formula, space group, theory, volumetric mass density [g cm⁻³], decomposition energy (negative if stable) [meV per atom]
Cl₅CoTl₃, I4/mcm, r2SCAN+U+rVV10, 5.75, 3